When Ge4SSe3 in Pm, No. 6 (biaxially strained by +1.2% in the (001) plane) is calculated with rSCAN, the m_h* (harmonic average over directions) is 0.495 m0.
We ran MACE-MPA-0 (machine-learned potential) on SrFe2ZrO6 in Imm2, No. 44 and found that its min. optical phonon freq. at Γ (imag. as negative) is -177.2 cm^-1.